DFT results

Crystal  Case  Method  Remark  aa component of the electronic dielectric tensor  ε∞ (E ∥ b)  Clamped-ion dielectric constant in the c direction
perovskite phase of PbTiO₃  film with -2% biaxial strain in the (110) plane, Pm symmetry, pseudocubic frame with a ≤ b  PBEsol  the same calculation in PBEsol on the r2SCAN+rVV10 structure missed its lab check  7.64  7.16  7.60
perovskite NaTaO3  (111) film at 0% biaxial strain, space group P21/c, pseudocubic axes a ≤ b ≤ c  PBEsol on r2SCAN+rVV10 geometries  this method missed its lab check; functionals give different space groups  5.29  5.29  5.28
perovskite SrZrO3 with 1 Al for Zr and 1 Nb for Zr in 8 formula units  lowest arrangement found, stress-free, space group P-1, pseudocubic axes a ≤ b ≤ c  PBEsol  the same calculation in PBEsol on the r2SCAN+rVV10 structure missed its lab check  4.71  4.71  4.71
Al-doped BaZrO₃ perovskite with 1 Al on Zr sites and 1 interstitial hydrogen per 8 f.u.  configuration: lowest-energy found, stress: none, space group: Pm, axes: pseudocubic (a ≤ b ≤ c)  PBEsol on r2SCAN+rVV10 geometries  this method missed its lab check; its symmetry isn't settled  4.83  4.82  4.80
SrTiO₃-based perovskite alloy with 1 Na on the Sr sublattice and 1 Nb on the Ti sublattice per 8 formula units  Cm (No. 8), single SQS cell at zero stress, a ≤ b ≤ c in the pseudocubic setting  PBEsol on r2SCAN+rVV10 geometries  this method missed its lab check  6.00  6.04  6.04
Mg/Sb co-substituted rutile TiO₂ (1 Mg and 2 Sb per 16 f.u., each replacing one Ti)  most favourable arrangement found, vanishing stress tensor, Fmm2, reference rutile cell axes with a ≤ b  LDA  the same calculation in PBEsol on the r2SCAN+rVV10 structure missed its lab check; the rutile cell can't hold a distortion that may lower it  6.50  6.50  7.72
CaO:Sr (rock salt, 2 Sr_Ca in 16 f.u.)  one quasi-random cell, stress-free, space group Fmmm, pseudocubic axes a ≤ b ≤ c  PBEsol  the same calculation in PBEsol on the r2SCAN+rVV10 structure missed its lab check  3.86  3.86  3.87
perovskite SrZrO3 with 1 Y for Zr and 1 Nb for Zr in 8 formula units  lowest arrangement found, stress-free, space group P-1, pseudocubic axes a ≤ b ≤ c  PBEsol  the same calculation in PBEsol on the r2SCAN+rVV10 structure missed its lab check  4.67  4.70  4.70
In/V co-substituted anatase TiO₂ with 1 In and 1 V on the Ti sublattice per 16 f.u.  most stable configuration found, fully relaxed cell, P1 symmetry, ideal anatase axes with a ≤ b  PBEsol on r2SCAN+rVV10 geometries  this method missed its lab check  6.68  6.52  6.16